Simulation summary

According to r2SCAN ΔSCF on r2SCAN+rVV10 geometries, an O atom (in C4O4W; bonded to C, and to Ru of the surface; O-C 1.19 Å, O-surface Ru 2.29 Å) of reacted W(CO)6 (split into C4O4W (on Al and Ru) and 2 × CO (on Ru)) on clean RuAl(110) (1.00 nm⁻² coverage) (remark: its lab check passed, but had no case like this; other products may be lower) has a core-level O 1s binding energy (from the Fermi level, calibrated to one measured line) of 531.66 eV. At the r2SCAN ΔSCF on r2SCAN+rVV10 geometries level, a C atom (in C5H5Mg; bonded to H, 2 C and Mg; one of 5 alike) of reacted MgCp2 (split into C5H5Mg (on O) and C5H5 (on Si)) on dried a-SiO$_{2}$ with strained, exposed Si atoms and 1.4 free OH groups per nm² (0.69 nm⁻² coverage) (remark: its lab check passed, but had no case like this; one small patch, and a learned potential made the glass; the surface is metastable, as it has a lower form; other products may be lower) shows a core-level C 1s binding energy (from the vacuum level of the adsorbate-free surface, calibrated to one measured line) of 290.25 eV.